Simulation summary

We ran HSE06 with spin–orbit coupling on holes in TaNiTe5 (space group #63) and found that its Seebeck coefficient at 600 K (doping 1e+18 per cm³) is -3 μV/K, its Seebeck coefficient at 600 K (doping 1e+19 per cm³) is -3 μV/K and its Seebeck coefficient at 600 K (doping 1e+20 per cm³) is -3 μV/K. We ran r²SCAN on imiterite (Ag2HgS2) (space group P21/c) and found that its field gradient Vzz (Hg) is -58.9 ×10²¹ V/m², its field gradient's asymmetry (Hg) is 0.05, its quadrupole coupling size (Hg) is 551 MHz and its highest NQR line (Hg) is 276 MHz. We ran r²SCAN on SrIrGe2 (space group #63) and found that its field gradient Vzz (Ir) is 13.6 ×10²¹ V/m² and its field gradient's asymmetry (Ir) is 0.72. When La2CoAuN (space group #123) is calculated with r²SCAN, the field gradient Vzz (Au) is -4.30 ×10²¹ V/m², the field gradient's asymmetry (Au) is 0.06, the quadrupole coupling size (Au) is 56.8 MHz and the highest NQR line (Au) is 28.4 MHz.